Calculated properties

r2SCAN molecular dynamics gives a PKA on the Ga sublattice of indium gallium arsenide InGaAs₂ (CuAu-ordered zinc blende structure, bonded to 4 As, 144-atom cell at 0 K, kicked along [0.33 -1 -0.5], 25° from pointing at a bonded neighbour, on a line that passes 1.0 Å from the As atom 2.3 Å ahead) (remark: not checked against measurements; the damage lies in a narrow window, as a stronger kick left none; from the kinematics of one head-on collision with a free atom) a minimum H ion energy to give the threshold recoil (for any lasting damage) of 203 eV, a minimum He ion energy to give the threshold recoil (for any lasting damage) of 55.5 eV, a minimum B ion energy to give the threshold recoil (for any lasting damage) of 24.5 eV, a minimum F ion energy to give the threshold recoil (for any lasting damage) of 16.9 eV, a minimum Ar ion energy to give the threshold recoil (for any lasting damage) of 12.3 eV and a minimum As ion energy to give the threshold recoil (for any lasting damage) of 11.4 eV. PBEsol ΔSCF on r2SCAN+rVV10 geometries predicts that a C atom (bonded to 3 H and C; one of 2 alike) of intact adsorbed AlMe2(OiPr) on uncovered (110) face of tungsten (coverage 0.88 per nm²) (remark: its lab check passed, but had no case like this; at best metastable, as a reacted form is lower) has a core-level C 1s binding energy (from the Fermi level, calibrated to one measured line) of 284.75 eV.